Calculated properties

Within r²SCAN, an O atom (bonded to 3 In and 1 Zn; 3.36 Å from the defect) at an O vacancy holding two H (charge +2; as one H on metal and a hydroxyl; the missing O was bonded to 2 In and 2 Ga; nearest metals Ga at 1.8 Å, In at 2.0 Å, Ga at 2.4 Å, In at 2.6 Å and In at 3.7 Å) in a-InGaZnO₄ (cooling rate 270 K/ps) (remark: such values missed their lab check; a learned potential made the glass; the sign means little, as η is near 1) is found to have a ¹⁷O quadrupolar coupling constant C_Q of 1.79 MHz and an asymmetry parameter η of the electric field gradient tensor of 0.99.